Computed values

Q: What does PBE+D3(BJ) give for ordered AlTe0.5Se0.25S0.25 (space group P3m1, No. 156) (on the lattice of Ga4Te2SeS)?
A: The average nearest-neighbour interatomic distance is 2.520 Å and the ⟨dNN⟩ (Al site, 4-fold coordination) is 2.543 Å.

Q: What does LDA give for Ga3P2As (space group P3m1, No. 156) (+2.25% uniaxial strain along [0001], other dimensions held)?
A: The average nearest-neighbour interatomic distance is 2.371 Å, the minimum first-shell coordination distance d_min of As is 2.401 Å and the distance from arsenic to the furthest atom in its first coordination sphere is 2.459 Å.

Task: estimate the PBE result for ordered In0.5Ga0.5As0.5Sb0.5 (space group Pm, No. 6) (+4.5% shear strain between [100] and [010]).
Answer: average nearest-neighbour interatomic distance 2.609 Å, minimum first-shell coordination distance d_min of In 2.653 Å and distance from indium to the furthest atom in its first coordination sphere 2.827 Å

Task: estimate the PBEsol result for ordered Hf0.75Ti0.25N (space group Pm-3m, No. 221) (on the lattice of Hf3ZrN4).
Answer: average nearest-neighbour interatomic distance 2.258 Å and ⟨dNN⟩ (Ti site, 6-fold coordination) 2.258 Å

Q: What does PBEsol give for ZrHf2C2Si (space group P3m1, No. 156) (-3.6% biaxial strain in the (0001) plane, other dimensions held)?
A: The average nearest-neighbour interatomic distance is 2.304 Å, the minimum first-shell coordination distance d_min of Hf is 2.191 Å and the distance from hafnium to the furthest atom in its first coordination sphere is 2.281 Å.

Q: What does PBE give for Ti2NbVS8 (space group Pmmm, No. 47) (+4.5% shear strain between [010] and [100])?
A: The average nearest-neighbour interatomic distance is 2.362 Å, the minimum first-shell coordination distance d_min of S is 2.313 Å and the distance from sulfur to the furthest atom in its first coordination sphere is 2.548 Å.

Q: What does r2SCAN give for a 2D sheet of SnPt2Te6?
A: The average nearest-neighbour interatomic distance is 2.719 Å, the thickness d from the bottommost to the topmost atom is 3.299 Å, the cell parameter a is 4.027 Å, the cell length b is 20.83 Å and the ⟨dNN⟩ (Te site, 3-fold coordination) is 2.774 Å.

Q: What does PBE+D3(BJ) give for Al3B3N4As2 (space group Amm2) (on the lattice of Al3B3N4P2)?
A: The average nearest-neighbour interatomic distance is 1.612 Å and the ⟨dNN⟩ (As site, 2-fold coordination) is 1.897 Å.

Task: estimate the PBEsol result for Li2PbWO6 (space group P4/m) (on the lattice of Li2GeWO6).
Answer: average nearest-neighbour interatomic distance 1.931 Å and ⟨dNN⟩ (Pb site, 6-fold coordination) 2.012 Å

Task: estimate the PBE result for a 2D sheet of Sc2SSe2.
Answer: average nearest-neighbour interatomic distance 2.635 Å, thickness d from the bottommost to the topmost atom 6.126 Å, cell parameter a 3.808 Å and ⟨dNN⟩ (Sc site, 6-fold coordination) 2.681 Å

Q: What does PBEsol give for InB2N2As (space group Cm, No. 8) (on the lattice of InB2N2P)?
A: The average nearest-neighbour interatomic distance is 1.576 Å and the ⟨dNN⟩ (As site, 2-fold coordination) is 1.945 Å.

Q: What does PBE give for ordered In0.25Al0.25Ga0.5As (space group Cm, No. 8) (on the lattice of InAlGa2P4)?
A: The average nearest-neighbour interatomic distance is 2.409 Å and the ⟨dNN⟩ (As site, 4-fold coordination) is 2.435 Å.

Q: What does PBE give for a 2D sheet of NbMoTe4 (-0.5% biaxial strain in its plane)?
A: The average nearest-neighbour interatomic distance is 2.781 Å, the thickness d from the bottommost to the topmost atom is 4.277 Å, the minimum first-shell coordination distance d_min of Mo is 2.729 Å and the distance from molybdenum to the furthest atom in its first coordination sphere is 2.921 Å.

Q: What does PBEsol give for Co2CuAl2 (space group R3m, No. 160) (on the lattice of Ag2CuAl2)?
A: The average nearest-neighbour interatomic distance is 2.584 Å and the ⟨dNN⟩ (Co site, 12-fold coordination) is 2.700 Å.

Q: What does PBEsol give for FeB2 (space group P6/mmm) (+2.4% uniaxial strain along [0001], other dimensions held)?
A: The average nearest-neighbour interatomic distance is 1.907 Å, the minimum first-shell coordination distance d_min of B is 1.751 Å and the distance from boron to the furthest atom in its first coordination sphere is 1.751 Å.

Q: What does PBEsol give for Sr3Bi2O8 (space group R-3m, No. 166) (on the lattice of Sr3V2O8)?
A: The average nearest-neighbour interatomic distance is 2.019 Å and the ⟨dNN⟩ (Bi site, 4-fold coordination) is 1.935 Å.